ZnO (P63mc) with La on 2.78% of the Zn sites (1.2×10²¹ cm⁻³), periodic array of neutral dopants, at the undoped r2SCAN lattice, no spin-orbit coupling by HSE06 on r²SCAN geometries (remark: this method missed its lab check) -> optical effective mass along c (undoped host with as many electrons in rigid bands) 0.435 m_e, optical effective mass perpendicular to c (undoped host with as many electrons in rigid bands) 0.453 m_e
hydrogen-doped R3m InGaZnO$_{4}$ with a dopant concentration of 1.4×10²¹ cm⁻³ (2.78% of the oxygen sites), crystal with Ga and Zn in separate layers, periodic array of neutral dopants, site beside 1 Ga and 3 Zn, at the undoped r2SCAN lattice, site symmetry m, no spin-orbit coupling by HSE06 on r²SCAN geometries (remark: this method missed its lab check) -> optical effective mass along c (undoped host with as many electrons in rigid bands) 0.534 m_e, optical effective mass perpendicular to c (undoped host with as many electrons in rigid bands) 0.424 m_e
Hf-doped ZnO (P63mc, 2.08% of Zn sites substituted, 8.8×10²⁰ cm⁻³), periodic neutral impurities, r2SCAN lattice of the undoped host, spin-orbit coupling neglected by LAK on r²SCAN geometries (remark: the same calculation in HSE06 missed its lab check) -> optical effective mass along c (undoped host with as many electrons in rigid bands) 0.508 m_e, optical effective mass perpendicular to c (undoped host with as many electrons in rigid bands) 0.526 m_e
SnO$_{2}$ (P42/mnm) doped on the O site at an atomic ratio Cl/(Cl+O) of 3.12% (1.7×10²¹ cm⁻³), periodic neutral dopants on C$_{2v}$ sites, pristine r2SCAN cell, no SOC by r2SCAN meta-GGA (remark: the same calculation in HSE06 missed its lab check; another form is close in energy, and other methods may prefer it) -> optical effective mass along c (undoped host with as many electrons in rigid bands) 0.399 m_e, optical effective mass perpendicular to c (undoped host with as many electrons in rigid bands) 0.489 m_e
Bi-doped Si$_{3}$Ge (P-4m2, 0.694% of Si sites substituted, 2.5×10²⁰ cm⁻³), ordered alloy, periodic array of neutral dopants, site beside 2 Si and 2 Ge, at the undoped r2SCAN lattice, site symmetry mm2, no spin-orbit coupling by r2SCAN meta-GGA (remark: the same calculation in HSE06 missed its lab check; another form is close in energy, and other methods may prefer it) -> optical effective mass along c (undoped host with as many electrons in rigid bands) 0.328 m_e, optical effective mass perpendicular to c (undoped host with as many electrons in rigid bands) 0.521 m_e
ZnO (P63mc) with H on 6.25% of the O sites (2.6×10²¹ cm⁻³), periodic array of neutral dopants, at the undoped r2SCAN lattice, site symmetry 3m, no spin-orbit coupling by LAK on r²SCAN geometries (remark: the same calculation in HSE06 missed its lab check; another form is close in energy, and other methods may prefer it) -> optical effective mass along c (undoped host with as many electrons in rigid bands) 0.567 m_e, optical effective mass perpendicular to c (undoped host with as many electrons in rigid bands) 0.586 m_e